Computed values

compound, case, functional, remark, result
gaseous TeMe(NCO), name: (isocyanato)(methyl)tellurium, r2SCAN-D4//ωB97X-D3(BJ), not checked against measurements, IE_v 8.09 eV; adiabatic IE 8.02 eV; vertical EA 0.36 eV; adiabatic EA 1.49 eV; anion vertical detachment energy 2.61 eV
gaseous Si(tBu)Cl3, name: (tert-butyl)trichlorosilane, ωB97M-V//ωB97X-D3(BJ), not checked against measurements, IE_v 10.40 eV; adiabatic IE 9.45 eV; anion vertical detachment energy 2.22 eV
gaseous GeBr2I2, name: dibromodiiodogermane, ωB97M-V//ωB97X-D3(BJ), -, IE_v 9.77 eV
gaseous MoO(Me-amd), "name: (N,N'-dimethylacetamidinato)oxomolybdenum", ωB97M-V//ωB97X-D3(BJ), not checked against measurements, IE_v 6.60 eV; adiabatic IE 6.23 eV
gaseous AsS2, name: arsenic disulfide, PBE0-D3(BJ)//ωB97X-D3(BJ), not checked against measurements, IE_v 9.28 eV; adiabatic IP (cation undergoes rearrangement) 7.94 eV; vertical EA 2.86 eV; adiabatic EA 3.21 eV; anion vertical detachment energy 3.36 eV
gaseous nPrOH, name: 1-propanol, r2SCAN-D4//ωB97X-D3(BJ), this method's mean absolute error is over its lab check's limit, IE_v 10.11 eV
gaseous HfH(NMe2)3, name: tris(dimethylamido)hydridohafnium, ωB97M-V//ωB97X-D3(BJ), not checked against measurements, IE_v 8.10 eV; adiabatic IE 7.41 eV
gaseous Nb(SH)4, name: tetrakis(sulfanyl)niobium, ωB97M-V//ωB97X-D3(BJ), not checked against measurements, IE_v 7.90 eV; adiabatic IE 7.44 eV
gaseous CrBr2, name: chromium dibromide, CCSD(T)//ωB97X-D3(BJ), not checked against measurements, IE_v 9.59 eV; adiabatic IE 9.37 eV; vertical EA 2.40 eV; adiabatic EA 2.72 eV; anion vertical detachment energy 2.88 eV
gaseous ZrEt, name: ethylzirconium, ωB97M-V//ωB97X-D3(BJ), not checked against measurements; a ground state's spin is unsure, IE_v 6.11 eV; adiabatic IP (cation undergoes rearrangement) 5.78 eV; vertical EA 0.52 eV; adiabatic EA 0.61 eV
gaseous SnH3(NEt2), name: (diethylamido)trihydridotin, r2SCAN-D4//ωB97X-D3(BJ), not checked against measurements, IE_v 7.61 eV; adiabatic IE 7.06 eV
gaseous MeCN, name: acetonitrile, PBE0-D3(BJ)//ωB97X-D3(BJ), -, IE_v 12.22 eV; adiabatic IE 11.78 eV
gaseous AlH3(NHMe2), name: (dimethylamine)trihydridoaluminium, ωB97M-V//ωB97X-D3(BJ), not checked against measurements, IE_v 9.85 eV; adiabatic IE 8.69 eV
gaseous GaMe3(PMe3), name: trimethyl(trimethylphosphine)gallium, B2GP-PLYP-D3(BJ)//ωB97X-D3(BJ), not checked against measurements, IE_v 8.52 eV; adiabatic IE 7.41 eV
gaseous TiCl(OMe), name: chloro(methoxo)titanium, B2GP-PLYP-D3(BJ)//ωB97X-D3(BJ), not checked against measurements, IE_v 7.36 eV; adiabatic IE 7.12 eV
gaseous RuI3, name: ruthenium triiodide, ωB97M-V//ωB97X-D3(BJ), not checked against measurements, IE_v 8.68 eV; adiabatic EA 3.98 eV
gaseous Mg(NH2)(OtBu), name: amido(tert-butoxo)magnesium, r2SCAN-D4//ωB97X-D3(BJ), not checked against measurements, IE_v 8.03 eV; adiabatic IP (cation undergoes rearrangement) 8.10 eV; adiabatic EA 0.46 eV; anion vertical detachment energy 1.20 eV
gaseous ZrO(OH)2, name: dihydroxooxozirconium, B2GP-PLYP-D3(BJ)//ωB97X-D3(BJ), not checked against measurements, IE_v 10.72 eV; adiabatic IE 9.54 eV; vertical EA 0.89 eV; adiabatic EA 1.09 eV; anion vertical detachment energy 1.16 eV
gaseous CoH2Cl, name: chlorodihydridocobalt, PBE0-D3(BJ)//ωB97X-D3(BJ), "not checked against measurements; the double hybrid and the other functionals disagree; a ground state's spin is unsure; a species has a lower, rearranged form", IE_v 9.33 eV
gaseous Zn(vinyl)2, name: divinylzinc, PBE0-D3(BJ)//ωB97X-D3(BJ), not checked against measurements, IE_v 9.27 eV; adiabatic IE 8.82 eV
gaseous Ni(CO)3(NH3), name: amminetricarbonylnickel, B2GP-PLYP-D3(BJ)//ωB97X-D3(BJ), not checked against measurements; the double hybrid and the other functionals disagree; an electronic state is unsure, IE_v 9.52 eV
gaseous SnHMe3, name: hydridotrimethyltin, B2GP-PLYP-D3(BJ)//ωB97X-D3(BJ), not checked against measurements, IE_v 9.81 eV; adiabatic IE 8.81 eV
gaseous TeEtF, name: ethylfluorotellurium, CCSD(T)//ωB97X-D3(BJ), not checked against measurements, IE_v 8.42 eV; adiabatic IE 8.35 eV; vertical EA 0.24 eV; adiabatic EA 0.91 eV; anion vertical detachment energy 1.80 eV
gaseous RuOCl, name: chlorooxoruthenium, PBE0-D3(BJ)//ωB97X-D3(BJ), not checked against measurements; a ground state's spin is unsure; lacks the spin-orbit correction, IE_v 9.64 eV